RPBE//rev-vdW-DF2 run on the reaction Rh(C2H4)2(acac)* → Rh(CH3C(O)CHC(CH2)O)(C2H4)2* + H* on Rh(111) precovered with 10.2 Si per nm², 1.57 nm² cell, acac: acetylacetonate (remark: the surface itself rearranges; a bond is so stretched that an adsorbate may be little more than its pieces; an adsorbed state may be short-lived) finished: forward activation barrier from the adsorbed reactant = 1.18 eV
RPBE//rev-vdW-DF2 run on the reaction CH3CH2I* → CH2CH2I* + H* on Ru(0001) precovered with 1.3 dmbd per nm², 1.59 nm² cell, dmbd: 2,3-dimethylbutadiene (remark: a reactant or product has no intact minimum; further bonds break past the saddle) finished: forward activation barrier from the adsorbed reactant = 0.20 eV
optB88-vdW//rev-vdW-DF2 run on surface reaction Mo(C₆H₆)(CO)₃_ads → Mo(C₆H₆)(CO)₂_ads + CO_ads on Mo(110) with a H precoverage of 11.4 × 10¹⁴ atoms/cm², periodic surface cell of 1.75 square nanometres (remark: the same calculation in rev-vdW-DF2 missed its lab check on clean surfaces' barriers; the barrier may be too high, as the path starts above the reactants' lowest state; only an estimate, as no saddle converged) finished: forward activation barrier from the adsorbed reactant = 0.81 eV, E_a,app (from the gas-phase reactant) = -3.42 eV, transition-state destabilization relative to the clean surface, both energies referenced to the gas (positive = less stable) = 1.15 eV
optB88-vdW//rev-vdW-DF2 run on surface reaction IrO₂_ads → IrO_ads + O_ads on single-crystal Ir(100) (remark: the same calculation in rev-vdW-DF2 missed its lab check) finished: forward activation barrier from the adsorbed reactant = 0.40 eV